First-principles data

We ran r2SCAN ΔSCF on r2SCAN+rVV10 geometries on a surface Ir atom (bonded to 9 Ir, and to F of the adsorbate; level with the adsorbate-free surface's top heavy atom; Ir-Ir 2.69 to 2.75 Å, Ir-adsorbate F 1.94 Å) beside the adsorbed product of the step WF6 → WF5* + F* on bare (111)-oriented iridium surface (coverage 0.98 per nm²) (remark: its lab check passed, but had no case like this; the product may have lower forms) and found that its Ir 4f7/2 binding energy (referenced to the Fermi level, calibrated to one measured line) is 60.94 eV, its iridium 4f7/2 core-electron binding energy shift (ΔCEBE) from the same level in the substrate is 0.14 eV, its initial-state contribution to the Ir 4f7/2 core-level shift relative to the substrate peak is 0.14 eV and its final-state relaxation term in BE(Ir 4f7/2) − BE(substrate Ir 4f7/2) is 0.00 eV.